First-principles data

BiAl₂Se₄ (bismuth aluminum selenide) (P4/nnc, #126), As on the Se site by hybrid DFT (HSE06) → (+/0) thermodynamic transition level above the valence band edge 0.65 eV, (+/0) thermodynamic transition level below the conduction band edge 2.37 eV, (0/-) thermodynamic transition level above the valence band edge 0.84 eV, (0/-) thermodynamic transition level below the conduction band edge 2.18 eV
Ba₃Al₄O₉ (barium aluminum oxide) (P1̄, #2), Cr on the Al site, on the 2i (0.26, 0.72, 0.43) site by hybrid DFT (HSE06) → (-/2-) thermodynamic transition level above the valence band edge 5.28 eV, (-/2-) thermodynamic transition level below the conduction band edge 0.14 eV
AlN (aluminum nitride), N self-interstitial paired with O on the N site by PBE0 (remark: O_N–N_i(+2) is lower with its parts further apart; the host may rearrange around O_N–N_i(+2); the host may rearrange around O_N–N_i(+1)) → (2+/+) thermodynamic transition level above the valence band edge 1.11 eV
SrSi₇N₁₀ (Pc, #7), Si self-interstitial by r2SCAN with HSE06 band edges → (+/0) thermodynamic transition level above the valence band edge 3.59 eV, (+/0) thermodynamic transition level below the conduction band edge 1.74 eV, (0/2-) thermodynamic transition level above the valence band edge 4.31 eV, (0/2-) thermodynamic transition level below the conduction band edge 1.01 eV, (2-/4-) thermodynamic transition level above the valence band edge 4.86 eV, (2-/4-) thermodynamic transition level below the conduction band edge 0.47 eV
HfO2 (Pca21), vacancy of Hf next to interstitial H by hybrid DFT (HSE06) → (-/3-) thermodynamic transition level above the valence band edge 1.70 eV, (-/3-) thermodynamic transition level below the conduction band edge 4.39 eV
K2SrP4O12 (I-4), interstitial H by hybrid DFT (HSE06) → (+/-) thermodynamic transition level above the valence band edge 4.42 eV, (+/-) thermodynamic transition level below the conduction band edge 3.22 eV
Zn2SnSiP4 (I-4), As on Si's site by r2SCAN with HSE06 band edges → (+/0) thermodynamic transition level above the valence band edge 1.30 eV, (+/0) thermodynamic transition level below the conduction band edge 0.65 eV, (0/-) thermodynamic transition level above the valence band edge 1.71 eV, (0/-) thermodynamic transition level below the conduction band edge 0.24 eV
ordered Mg₀.₂₅Hg₀.₇₅Te (P4̄3m, #215), Al on the Mg site by hybrid DFT (HSE06) → (+/0) thermodynamic transition level above the valence band edge 0.77 eV, (+/0) thermodynamic transition level below the conduction band edge 0.00 eV
CdSbP (C2, #5), C on the P site by r2SCAN+rVV10 with HSE06 band edges → (0/-) thermodynamic transition level above the valence band edge 0.01 eV, (0/-) thermodynamic transition level below the conduction band edge 0.71 eV
stibnite (Sb₂S₃), Sb on the S site, Wyckoff position 4c at (0.38, 0.25, 0.56) by hybrid DFT (HSE06) → (3+/+) thermodynamic transition level above the valence band edge 0.75 eV, (3+/+) thermodynamic transition level below the conduction band edge 1.08 eV, (+/-) thermodynamic transition level above the valence band edge 1.09 eV, (+/-) thermodynamic transition level below the conduction band edge 0.74 eV
DyMoO4Cl (C2/m), Cl vacancy by r2SCAN with HSE06 band edges (remark: further charges may be stable; 4f levels left out) → (+/0) thermodynamic transition level above the valence band edge 2.51 eV, (+/0) thermodynamic transition level below the conduction band edge 1.29 eV
SrTiO₃ (strontium titanium oxide) (P4mm, #99), Al on the Ti site by hybrid DFT (HSE06) (remark: By its imaginary polar vibration the perfect crystal would distort at 0 K, and these numbers are for the undistorted form) → (+/-) thermodynamic transition level above the valence band edge 0.54 eV, (+/-) thermodynamic transition level below the conduction band edge 2.82 eV
stannite Ag₂CdSnS₄, Sn on the Cd site by r2SCAN+rVV10 with HSE06 band edges (remark: further charges may be stable) → (2+/0) thermodynamic transition level above the valence band edge 0.62 eV, (2+/0) thermodynamic transition level below the conduction band edge 0.69 eV
stannite CuZn₂InS₄, Zn on the In site by r2SCAN with HSE06 band edges (remark: further charges may be stable) → (0/-) thermodynamic transition level above the valence band edge 0.39 eV, (0/-) thermodynamic transition level below the conduction band edge 1.66 eV
Ag₃InGa₂Se₆ (silver indium gallium selenide) (I4̄, #82), Se-site vacancy, on the 8g position, fractional coordinates 0.23, 0.26, 0.12 by hybrid DFT (HSE06) (remark: further charges may be stable) → (2+/0) thermodynamic transition level above the valence band edge 0.39 eV, (2+/0) thermodynamic transition level below the conduction band edge 0.87 eV
ScSiSe₃ (R3̄, #148), As on the Se site by hybrid DFT (HSE06) → (+/0) thermodynamic transition level above the valence band edge 0.81 eV, (+/0) thermodynamic transition level below the conduction band edge 1.22 eV, (0/-) thermodynamic transition level above the valence band edge 1.12 eV, (0/-) thermodynamic transition level below the conduction band edge 0.91 eV